DFT results

1. orthorhombic Co8Fe3Ru3Ni2 [Fmm2]: GGA-PBEsol (remark: doubtful: the cell and its end members may not have kept one structure) ΔH_mix relative to Co4Fe3Ni (P-4m2) and Co4Ru3Ni (P-4m2) 25.97 meV per atom